DFT results

r²SCAN run on 4H-silicon carbide (P6_3mc), (O_i–N_i) defect complex, polytype 4H, total charge Q = +1, local symmetry Cs finished: mean separation of the defect's nitrogen atom from 2 neighbouring carbon atoms = 1.465 angstrom, O-C bond distance at the defect site = 1.451 angstrom, net spin magnetic moment = 0 Bohr magnetons